Calculated properties

Task: estimate the r2SCAN+rVV10 result for Sr2Pb6La4V5S22 [P-1].
Answer: maximum atomic magnetic moment μ_max 1.54 Bohr magnetons, saturation magnetization 0.00 T and energy gain of the FM state over the most stable alternative spin configuration -4 meV per magnetic atom

Q: What does DFT (r2SCAN) give for BaSrC3 [P2_1/m]?
A: The net spin moment is 0.0 Bohr magnetons per atom.

Task: estimate the r2SCAN+rVV10 result for Sr3Ca2As3 [P6_3/mcm] (elements: Ca and Sr).
Answer: energy cost of the most favourable interchange of one calcium atom and one strontium atom -0.04 eV

Q: What does DFT (r2SCAN) give for the (10-1) surface of CaO2 [C2/c]?
A: The E_vac − E_VBM is 5.0 eV.

Q: What does DFT-PBEsol give for LuPa3N4 [P4/nmm]?
A: The compression modulus is 227 GPa.

Q: What does r2SCAN+rVV10 give for RaCN2 (01-12) [R-3m]?
A: The surface energy γ is 0.3 J m⁻².

Q: What does HSE06+D3 give for AuBSe2 [I-42d]?
A: The calculated E_g (direct) is 1.84 eV, the calculated E_g (with SOC) is 1.78 eV, the crystallographic density D_x is 8.37 g/cc and the decomposition energy (negative if stable) is 158 meV/atom.

Task: estimate the r2SCAN+rVV10 result for IrSb3 (110) [Im-3].
Answer: surface energy γ 1.3 J m⁻²

Task: estimate the DFT (r2SCAN) result for Cs2MgCl4 [I4/mmm].
Answer: net spin moment 0.0 Bohr magnetons per atom

Task: estimate the DFT (r2SCAN) result for BeGa2GeAs4 [I-42m].
Answer: E_b (hydrogenic donor) 18.2 meV, a_B* of a hydrogen-like donor 30.7 Å and total (electronic + ionic) dielectric constant ε_0 for screening of a point charge 12.9

Q: What does DFT (r2SCAN) give for UHf3C4 [Pmmm]?
A: The maximum atomic magnetic moment μ_max is 0.54 Bohr magnetons, the saturation magnetization is 0.00 T, the absolute value of the spin polarization at E_F is 0.00 % and the energy gain of the FM state over the most stable alternative spin configuration is -11 meV per magnetic atom.

Task: estimate the DFT (r2SCAN) result for NaSr4Ir12B12 [F222].
Answer: net spin moment 0.0 Bohr magnetons per atom